Q: What does PBEsol+DMFT give for a neutral W vacancy (site 1 of 2) in TiW2NbO8 (Pmmm) (36-atom cell)?
A: The largest persistent d-electron local moment in the paramagnet is 0.140 μB and the maximum equal-time d-shell moment is 1.412 μB.

Task: estimate the r2SCAN+D3(BJ)-ATM result for rhombohedral Ba8Sr6Ir(11-20) (R-3, #148) (11.4 Å film).
Answer: work function φ 2.42 eV

Q: What does HSE06 hybrid DFT give for Pb substituting for In (site 2 of 4) in In7P5As2 (I-4m2) (1 in 14) (remark: doubtful: it includes the strain energy of another functional's geometry)?
A: The substitution energy is 1.64 eV.

Q: What does DFT-LDA give for orthorhombic Ti2BN (Cmcm, #63)?
A: The theoretical VBM–CBM gap is 0.00 eV.

Q: What does PET-MAD-S 1.6 (machine-learned potential) give for the (110) surface of LaYAg2 (Fm-3m) (13.0 Å film)?
A: The γ_surf is 0.88 J/m^2.

Task: estimate the rVV10 result for monoclinic VPt2S4Te2 (C2/m, #12).
Answer: bulk modulus B0 44 GPa

Task: estimate the HISS result for a neutral zirconium vacancy in a sheet of ZrS2Br2 (30-atom cell).
Answer: electron affinity (EA) 6.59 eV

Q: What does r2SCAN meta-GGA give for a neutral As vacancy in Cs4AsI (R-3m) (24-atom cell, from the pure elements)?
A: The formation energy is 2.28 eV.